Calculated properties

When PdPtSe2 (P4_2/m, #84) is calculated with r2SCAN+rVV10, the volume is 19.7 Å³ per atom.